Calculated properties

HSE predicts that a (110) slab of caesium iodate (space group No. 31) (15.0 Å thick film) has a CBM depth below vacuum of 1.86 eV.
r²SCAN predicts that a (010) slab of intermetallic Y2Rh2Zn (space group No. 71) (11.6 Å thick film) has a specific surface energy of 1.51 J/m^2.
r²SCAN predicts that the Cu_Ca[0] defect in intermetallic Ca2Pt3Cu (space group No. 166) (cell size N_atoms = 24) has an average outward movement of the atoms coordinating the defect site of -0.055 Å and a max. displacement of host atoms of 0.263 Å.
PBEsol+DMFT gives a (100) slab of yttrium cobalt silicide YCoSi (space group No. 129) (3.9 Å thick film) a maximum long-time d-shell magnetic moment in the paramagnetic phase of 0.178 μ_B, a largest instantaneous d-electron local moment of 1.384 μ_B and a ratio of the quasiparticle effective mass to the band mass of 1.172.
HSE predicts that intermetallic MgNbZn2 (space group No. 123) has a calculated band gap of 0.00 eV.
HSE predicts that a (110) slab of intermetallic TiPt2Al (space group No. 123) (8.0 Å thick film) has a density of states N(E) averaged over approximately E_F ± 0.2 eV of 0.443 states/eV per atom.
SCAN+rVV10 predicts that Hf4Zr3C2N5 (space group No. 107) has a density of states N(E) averaged over approximately E_F ± 0.4 eV of 0.261 states/eV per atom.
r2SCAN+rVV10 predicts that Sc3Ni3Li2ZnAl3 (space group No. 44) has a mean atomic volume of 14.4 Å³ per atom.
GGA-PBEsol predicts that the V_Nb[0] defect (next to 4 Cr and 4 Nb) in intermetallic Nb3Cr (space group No. 225) (32-site supercell, μ_Nb at the Nb-rich limit) has an energy of formation of 3.19 eV.
GGA-PBEsol gives a neutral Al interstitial in MoAl12 (space group Im-3) (52-atom cell, Mo-rich) (remark: doubtful) an energy of formation of 2.10 eV.
rVV10 predicts that a sheet of NiNb2S6 (space group C2/m) (1 layer) has a density of states N(E) averaged over approximately E_F ± 0.2 eV of 0.195 states/eV per atom.
GGA-PBEsol gives BaSrUNiO6 (space group No. 216) (remark: doubtful) a net spin moment of 0.20 μB/atom.
PBEsol+DMFT predicts that SrIrRh2Ga4 (space group R-3m) has a maximum long-time d-shell magnetic moment in the paramagnetic phase of 0.048 μ_B and a largest instantaneous d-electron local moment of 1.159 μ_B.
r2SCAN+rVV10 predicts that the Na_Mg defect in Mg2InSbN4 (space group No. 31) (1 of 16 replaced) has a total spin magnetic moment of the cell of 1 μ_B and a largest atomic spin magnetic moment of 0.578 μ_B.
WC predicts that RbHgBr3 (space group C2/m) has a calculated direct gap E_g,dir of 2.234 eV.
HSE predicts that the V_Nb[0] defect in zirconium niobium germanide Zr3Nb2Ge3 (space group No. 193) (cell size N_atoms = 32) has a density of states N(E) averaged over approximately E_F ± 0.4 eV of 0.407 states/eV per atom.